formula; space group; system; method; remark; result; experiment
MoWNb (100) surface; No. 42; 7.9 Å film; PBEsol; -; density of states N(E) averaged over approximately EF ± 0.2 eV 1.007 states/eV per atom; -
AuPdPtNi; No. 8; -; EAM (force field); -; "isotropic shear modulus μ (Hill approximation) 46.48 GPa; Hill-averaged Young's modulus 129.1 GPa; largest normal-mode wavenumber at the simulation cell's Brillouin-zone center 218.1 cm-1; formation energy referenced to the Pmm2 phases of Pt₂PdAu and Ni₂PdAu -15.16 meV atom⁻¹"; -
Al2CS; R3m; -; LDA; -; ΔEf -0.01 eV per atom; -
Cu₂NiPt (110) surface; No. 25; 4.2 Å film; MACE-MPA-0 (machine-learned potential); -; surface formation energy 1.39 J m-2; -
AgCo; No. 187; -; PBE; -; net magnetization 0.86 μB per atom; -
GeSe2; P-3m1; Al substituting for Ge, 1 in 9; rev-vdW-DF2; -; "length of lattice vector a 3.612 Å; lattice constant c 6.054 Å; ⟨dNN⟩ (dopant site, 6-fold coordination) 2.568 Å; volumetric strain based on volume per atom -0.640 %"; -
InB2Al3N6; P1; -; LDA; -; V/N 9.8 A^3/atom; -
trigonal tellurium (0001) surface; -; 11.9 Å film; PET-OMat-S (machine-learned potential); -; surface formation energy 0.33 J m-2; -
CoPdOSe; No. 160; -; PBE; -; V/N 14.5 A^3/atom; -
NiCu₃ (111) surface; No. 221; 8.2 Å film; BLYP; doubtful: it includes the strain energy of another functional's geometry; surface formation energy 0.87 J m-2; -
ZrSeTe; No. 156; -; PW91; -; "density of states N(E) averaged over approximately EF ± 0.2 eV 0.260 states/eV per atom; Fermi-surface average of vF 4.340 10⁵ m/s"; -
Ga3As2Sb; Imm2; (100) surface, 4.1 Å film; PBEsol; -; ionization potential 5.11 eV; -
Al₃NiPt; No. 8; point defect v_Pt⁰, under -0.5% of biaxial strain in the (11-20) plane, 30-atom cell; revPBE; -; density of states N(E) averaged over approximately EF ± 0.4 eV 0.275 states/eV per atom; -
TaVTe4Se4; P2; -; PET-OMat-S (machine-learned potential); -; ΔEf -0.35 eV per atom; -
Mg2Ag; -; (001) film, about 10 Å thick, with Li for the outermost Mg; optB88-vdW; -; work function 2.84 eV; -
GaAl₂InZn₂O₈; No. 8; -; PBE; doubtful; harmonic mean of the directional hole effective masses 1.490 m₀; -
ZnCd₂Te₃ (110) surface; No. 36; 8.8 Å film; PBEsol; -; "mean NN distance 2.657 Å; geometric slab thickness excluding atomic radii 8.247 Å; minimum nearest-neighbour distance 2.560 Å"; -
CdIn2O4; Imma; neutral O interstitial, 28-atom cell, from the pure elements; SevenNet-0 (machine-learned potential); -; formation enthalpy 1.55 eV; -
AlGa₂In₃N₆; No. 156; point defect Zn_In (site 1 of 3), 16.7% Zn; PBEsol; doubtful; "net spin magnetic moment per cell 0.206 μB; maximum spin magnetic moment on a single atom 0.114 μB"; -
zirconium carbosulfide MAX phase; -; point defect N_S, 25% N; PBEsol; doubtful: the average over energy may be far from the value at the Fermi level itself, and can even change the other way; density of states N(E) averaged over approximately EF ± 0.4 eV 0.226 states/eV per atom; -
Si₄CGe₃; No. 160; point defect v_Ge⁰ (site 2 of 3), 32-atom cell, from the pure elements; LDA; doubtful: it includes the strain energy of another functional's geometry; formation enthalpy 2.92 eV; -
Co₉WNbTa; No. 160; -; PBEsol; -; "density of states N(E) averaged over approximately EF ± 0.4 eV 0.972 states/eV per atom; formation energy referenced to the R3m phases of Ta₂WCo₉ and Nb₂WCo₉ 0.155 meV atom⁻¹"; -
PbBrI; No. 160; sheet, 1 layer; HSE06@PBE; doubtful; electron affinity χ 3.59 eV; -
Nb₂Ti₂CN₃; No. 47; vanadium-for-titanium substitution (next to 6 N), 1 in 8; PBEsol; -; energy of substitution 1.71 eV; -
Cd₂MgSeTe₂; No. 156; point defect Bi_Te (next to 4 Cd), 1 in 8; LDA; doubtful: the moment doesn't fit the electron count, so bands are partly filled on this k-mesh; calculated HOMO-LUMO gap 0.000 eV; -
In2BP2As; I-4m2; -; PBEsol; -; "length of lattice vector a 3.789 Å; lattice constant c 17.36 Å; ρ 5.028 g cm⁻³; mean NN distance 2.330 Å; minimum nearest-neighbour distance 2.143 Å"; -
Sn; P63/mmc; (0001) surface, 3.8 Å film, hydrogen-capped; r2SCAN; -; electron affinity χ 4.14 eV; -
2H-WSSe; -; point defect Br_Se, 1 in 8; MACE-MPA-0+D3(BJ) (machine-learned potential); -; energy of substitution 0.55 eV; -
NiIr₂Si₆; No. 71; -; LDA; -; density of states N(E) averaged over approximately EF ± 0.2 eV 0.251 states/eV per atom; -
wurtzite cadmium selenide (10-10) surface; -; 15.2 Å film; PBE; -; ionization potential 5.69 eV; CdSe (wurtzite, P63mc): ionisation energy 6.5 eV
Sn₂Cd₂PbS₅; No. 139; -; PET-OMat-S (machine-learned potential); -; ΔEf -0.46 eV per atom; -
alpha-magnesium antimonide; -; point defect v_Sb⁰, 30-atom cell; PBE; doubtful: the moment doesn't fit the electron count, so bands are partly filled on this k-mesh; "net spin magnetic moment per cell 0.556 μB; maximum spin magnetic moment on a single atom 0.016 μB"; -